- SrCa2O3 (P-3m1, no. 164): the RPA on formation and cohesion (on r²SCAN's orbitals) formation energy by the RPA -3.15 eV per atom, cohesive energy by the RPA 5.15 eV per atom
- germanium diselenide (GeSe2) (P4_2/nmc, no. 137): r²SCAN+rVV10 energy of formation -0.3 eV/atom; vs measured: GeSe2 (phase not stated): formation enthalpy = -90 kJ/mol (298 K)
- Y4TiSb5 (P-3m1, no. 164): r²SCAN+rVV10 (remark: the magnetic order is undecided) net moment 0.0 μB/atom
- Ti5As2 (P2_1/m, no. 11): r²SCAN+rVV10 (remark: the magnetic order is undecided) largest atomic moment 0.47 μB, magnetisation 0.00 T, size of the spin polarisation at Fermi level 0.00 %, lead of parallel spins over the best other order -4 meV per magnetic atom
- PtN2O7 (P-1, no. 2): r²SCAN+rVV10 volume 13 Å³/atom
- Cu2SiO3(SeO3) (P2_1/c, no. 14): r²SCAN+rVV10 volume 12 Å³/atom
- MgGeO2(OH)2 (P2_1, no. 4): HSE06+D3 volume 8 Å³/atom
- chromium monosilicide (CrSi) (Cmcm, no. 63): r²SCAN net moment 0.0 μB/atom